## RbIr(PO4)2 (R-3, No. 148), 193Ir Mössbauer spectroscopy
r2SCAN results
isomer shift at Ir nuclei with respect to a metallic Ir absorber: -0.66 mm/s

## IrPSe (Pbca, No. 61), 193Ir Mössbauer spectroscopy
r2SCAN results
isomer shift at Ir nuclei with respect to a metallic Ir absorber: 0.04 mm/s

## SrIrGe (P213, No. 198), 193Ir Mössbauer spectroscopy
r2SCAN results
isomer shift at Ir nuclei with respect to a metallic Ir absorber: 1.15 mm/s

## TaRhIrPd (Pmmm, No. 47), 193Ir Mössbauer spectroscopy
r2SCAN results
isomer shift at Ir nuclei with respect to a metallic Ir absorber: 0.59 mm/s

## Sc3Ir (Cmcm), 193Ir Mössbauer spectrum
r2SCAN results
isomer shift at Ir nuclei with respect to a metallic Ir absorber: 2.77 mm/s

## Mg2IrAu (P4/mmm, No. 123), 193Ir Mössbauer spectroscopy
r2SCAN results
isomer shift at Ir nuclei with respect to a metallic Ir absorber: -0.50 mm/s

## FeCrIrO6 (P-31c, No. 163), 193Ir Mössbauer spectroscopy
r2SCAN results
isomer shift at Ir nuclei with respect to a metallic Ir absorber: 0.37 mm/s

## SrCaIrSi (R3m, No. 160), 193Ir Mössbauer spectroscopy
r2SCAN+rVV10 results
isomer shift at Ir nuclei with respect to a metallic Ir absorber: 1.37 mm/s